Computed values

a-TeO (atomic ratio Te:O = 33.3:66.7), O interstitial (O_i), mean over sites, Fermi level at the valence band's top, against O2 molecules by HSE (remark: this method failed its lab check; a learned potential made the glass; the carrier often lies away from the defect) → formation energy (charge +1) -0.39 eV
a-SiNO (atomic ratio Si:N:O = 36.4:18.2:45.5), Hf substitutional on Si (HfSi), mean over sites, Fermi level at the valence band's top, against hcp Hf and Si by r²SCAN (remark: the same calculation in HSE06 failed its lab check in oxides; a learned potential made the glass) → formation energy (charge +1) -0.60 eV, formation energy (charge 0) -0.89 eV, formation energy (charge -1) 3.07 eV
a-TiO (atomic ratio Ti:O = 33.3:66.7), Ba substitutional on Ti (BaTi), mean over sites, Fermi level at the valence band's top, against bcc Ba and ω-Ti by r²SCAN (remark: the same calculation in HSE06 failed its lab check; a learned potential made the glass) → formation energy (charge 0) 4.65 eV, formation energy (charge -1) 6.31 eV, formation energy (charge -2) 6.82 eV
amorphous Hf2Si2O5N2, interstitial F, mean over sites, Fermi level at the valence band's top, against F2 molecules by HSE (remark: this method failed its lab check in oxides; a learned potential made the glass; the carrier often lies away from the defect) → formation energy (charge 0) -2.03 eV